First-principles data

Task: estimate the r2SCAN+rVV10 result for BiGaSr₂Sb (Pmmn).
Answer: unscreened free-carrier plasma energy ħω_p 3.47 eV, minimum unscreened ħω_p over polarizations 0.90 eV, energy of the lowest plasmon mode 11.32 eV, opaque-surface solar absorptance α_sol 58 %, visible light transmission (VLT) through a 10 nm film 38 % and hyperbolic bandwidth 0.90 eV

Task: estimate the DFT (r2SCAN) result for GdCoSi3 (I4mm).
Answer: unscreened free-carrier plasma energy ħω_p 3.48 eV, minimum unscreened ħω_p over polarizations 2.68 eV, energy of the lowest plasmon mode 17.67 eV, opaque-surface solar absorptance α_sol 43 %, visible light transmission (VLT) through a 10 nm film 19 % and hyperbolic bandwidth 0.00 eV

Task: estimate the DFT (r2SCAN) result for TaRh2Au (Pmmn).
Answer: unscreened free-carrier plasma energy ħω_p 3.55 eV, minimum unscreened ħω_p over polarizations 3.02 eV, energy of the lowest plasmon mode 13.38 eV, opaque-surface solar absorptance α_sol 42 %, visible light transmission (VLT) through a 10 nm film 16 % and hyperbolic bandwidth 0.00 eV

Q: What does DFT (r2SCAN) give for Sn₄Au₄Ca₃ (Immm)?
A: The unscreened free-carrier plasma energy ħω_p is 3.85 eV, the minimum unscreened ħω_p over polarizations is 3.59 eV, the energy of the lowest plasmon mode is 11.98 eV, the plasmonic FOM (−Re ε/Im ε) at 633 nm is 0.48, the opaque-surface solar absorptance α_sol is 37 % and the visible light transmission (VLT) through a 10 nm film is 29 %.